Simulation summary

Compound  Symmetry  Method  Remark  Energy relative to the composition-weighted average of SnO2 and ZrO2 in their P42/nmc forms [meV atom⁻¹]
ZrSnO4  I41/a  DFT (PBE)  doubtful: the cell and its end members may not have kept one structure  -17.56